Ru thermal ALD process [RuCl2(CO)3]2/O2/NH3 on Ru(0001), doses: 10 Pa for 2 s then 100 Pa for 10 s then 100 Pa for 10 s, with 5 s purges
functional: a mean-field microkinetic model on r2SCAN+rVV10//rev-vdW-DF2 (worse than guessing on published processes)
remark: this model missed its lab check; the model has no sink for the precursor's carbon, so any that stays limits growth; no growth of Ru, with solid RuO2 favoured; that may be false, as this functional puts deposition too far uphill; the outcome rests on a by-product's vapour pressure, which is very unsure
net growth per cycle (GPC) of Ru at 400 °C: 0.034 atoms/nm²